Simulation summary

Within TASK, rhombohedral Ir1 Ru3 S8 [R-3] is found to have an electronic DOS in a window of about ±0.4 eV centered on the Fermi energy of 0.314 states/eV per atom.
Cr substituting for Y (Cr_Y) in triclinic C3 N6 Y2 [P-1] (1 in 6) was studied in r2SCAN, where its a-axis lattice constant equals 3.668 Å, its length of lattice vector b equals 5.180 Å, its lattice constant c equals 7.467 Å, its ⟨d⟩ from the doped site to its 7 NNs equals 2.236 Å and its relative change in mean atomic volume equals -2.956 %.
orthorhombic copper indium disulfide (100) [Pnma] (6.4 Å film) was studied in PBEsol, where its valence band maximum below the vacuum level equals 5.7 eV. When CuInS2 (I-42d) is measured, the ionisation energy is 5.05 eV.
A (100)-oriented film of As1 Ti1 Zr1 (about 8 Å thick, with V for the outermost Ti) was studied in r2SCAN (remark: doubtful), where its electronic DOS in a window of about ±0.2 eV centered on the Fermi energy equals 0.624 states/eV per atom, its spin polarisation in the vicinity of the Fermi level equals 5.26 % and its largest atomic spin magnetic moment equals 2.568 μ_B.
rhombohedral Ag1 Ir1 O6 Pd1 Pt1 [R3] was studied in r2SCAN+D3(BJ)-ATM, where its electronic DOS in a window of about ±0.4 eV centered on the Fermi energy equals 0.577 states/eV per atom.
Within HSE06, tetragonal Bi1 Ni1 O4 (110) [I4_1md] (4.7 Å film) (remark: doubtful: it includes the strain energy of another functional's geometry) is found to have an E_surf of 0.7 J/m².
Within HSE06, tetragonal Rh1 Ta1 Zr2 (110) [P4/mmm] (7.0 Å film) is found to have an electronic DOS in a window of about ±0.2 eV centered on the Fermi energy of 0.971 states/eV per atom.
Within PBEsol, a neutral B interstitial in YFeIn5 [P4/mmm] (28-atom cell, from the pure elements) is found to have an E_form of 1.8 eV.
orthorhombic Ag2 Se3 Si1 (010) [Cmc2_1] (10.8 Å film) was studied in HSE06, where its electron affinity (EA) equals 3.9 eV.
Within HISS, a 2D sheet of Ca1 P1 S3 is found to have an electron affinity (EA) of 3.6 eV.
Within MACE-MPA-0 (machine-learned potential), In substituting for Ga (In_Ga) (site 4 of 7) in rhombohedral ordered Ga0.875Al0.125P0.25As0.75 [R3m] (1 in 21) is found to have a substitution energy E_sub of 0.3 eV.
Within r2SCAN, orthorhombic B1 Ga2 N2 P1 (100) [Imm2] (8.0 Å film) is found to have a valence band maximum below the vacuum level of 5.5 eV.
Within SCAN+rVV10, cubic Mo5 Ti3 [Im-3m] is found to have a volume of 15 Å^3/atom.
Within vdW-DF2, tetragonal Mn1 Ni3 (100) [I4/mmm] (5.2 Å film) (remark: not the ground state) is found to have a vacuum work function of 4.4 eV.
Mo substituting for Ta (site 2 of 4) in Ta4Nb4AsP7 [Cm] (1 in 8) was studied in WC (remark: doubtful: it includes the strain energy of another functional's geometry), where its substitution energy E_sub equals 0.6 eV.
tetragonal Cu2 Hf1 Si2 (100) [I4/mmm] (7.4 Å film) was studied in PBEsol, where its vacuum work function equals 4.7 eV.